First-principles data

Formula & Symmetry & Functional & Result \\
\hline
PrIrAl$_4$Si$_2$ & P4/mmm & DFT (r2SCAN) & energy of formation -0.67 eV/atom \\
LuScRu$_2$ & Fm$\bar{3}$m & DFT (PBEsol) & shear modulus 58 GPa; Young's modulus 154 GPa \\
S8O & Pca21 & DFT (r2SCAN) & bulk modulus 6 GPa \\
HgGa4Sb4Te & R3m & hybrid DFT (HSE06) & calculated least direct gap 0.46 eV; calculated band gap with spin-orbit coupling 0.19 eV \\